DFT results

Compound  Space group  System  Theory  Remark  Result
α-aluminum oxide  -  copper-gallium pair (Cu_{i}–Ga_{Al}), charge 0, spin 1/2, about C3 symmetry, nucleus: Al with 6 O at 1.85 to 2.00 Å, 2.79 Å from the atom with the most spin, mean of 3 alike  DD-PBE0 on HSE06 geometries  this charge is never the stable one; the isotropic part lacks core polarization  ²⁷Al Fermi contact coupling A_iso -3.01 MHz; ²⁷Al dipolar hyperfine coupling b (A_∥ = a_iso + 2b) 0.45 MHz
a-InGaZnO (In:Ga:Zn = 3:1:1)  -  O atom (bonded to 3 In and 1 Zn; 3.87 Å from the defect) at an O vacancy (charge 0; the missing O was bonded to 2 In and 2 Zn; nearest metals In at 1.6 Å, In at 1.8 Å, Zn at 2.3 Å, Zn at 2.5 Å and Zn at 3.2 Å)  r²SCAN  not checked against measurements; a learned potential made the glass; includes a lasting rearrangement of the glass; with the core hole its sign may differ  initial-state oxygen 1s core-electron binding energy minus its mean value in the film without defects -0.23 eV; initial-state ΔBE(O 1s) vs. the same atom without the defect -0.10 eV
w-aluminum nitride  -  vacancy-boron pair (V_{Al}–B_{Al}), charge -1, spin 1, about C1 symmetry, nucleus: Al with 4 N at 1.87 to 1.93 Å, 4.72 Å from the atom with the most spin  PBEsol on HSE06 geometries  -  aluminum-27 nuclear quadrupole coupling eQV_zz/h 6.17 MHz; spin-up minus spin-down electron count in the atom's Voronoi cell 0.000 electrons
TaN (tantalum nitride)  P-62m  vacancy-assisted cobalt migration, Ta-site substitutional–vacancy pair, vacancy also on the Ta site  PBEsol on r2SCAN geometries  the same calculation in r2SCAN missed its lab check; may not be converged with the cell's size; a lower path may be missing  activation energy for diffusion with a frozen-in vacancy concentration 3.71 eV
V_O–H complex near the a-ZrO2/a-SiO2 interface  -  0.3 Å into the a-ZrO2 from interface 1  r²SCAN  one site in one model; includes a wider rearrangement of the stack; its depth differs with its charge; not checked against measurements  H binding energy at fixed charge state q = -1 (free-atom reference, positive = bound) 3.27 eV; E_b(H) at E_F = E_C of a-ZrO2 (vs. free H atom, E_b > 0 means bound) 3.27 eV
amorphous InGaZnO4 network  -  reaction Zn-O + H2S → Zn-SH + H-O of one molecule with one Zn-O bond, one representative bond (d = 1.92 Å), attacked Zn with 4 O neighbours, leaving O with 1 Ga, 1 Zn and 1 In neighbours at 110° and 113° to the bond  transition-state theory on r2SCAN+rVV10  not checked against measurements; a learned potential made the glass; other bonds change too; the search is unsure in glasses with a metal; no tunnelling or back reaction  log10(k/s⁻¹) at 400 °C, with the molecule already next to the bond 10.8; reaction rate per bond at 400 °C in equilibrium with a gas reservoir at 1 bar (log10 of the value in s⁻¹) -26.9; log10(k/s⁻¹) at 900 °C, with the molecule already next to the bond 11.8; reaction rate per bond at 900 °C in equilibrium with a gas reservoir at 1 bar (log10 of the value in s⁻¹) -13.6
the reaction SiH2Br* → SiHBr* + H* on Si-terminated HfSi(210) (axes b < c < a)  -  -  optB88-vdW//rev-vdW-DF2  the same calculation in rev-vdW-DF2 missed its lab check  activation energy from the adsorbed reactant 0.44 eV
bond scission of adsorbed CH3CH2CH2C that gives CH3CH2CHC* and H* on rhodium (100)  -  -  RPBE//rev-vdW-DF2  -  activation energy from the adsorbed reactant 0.63 eV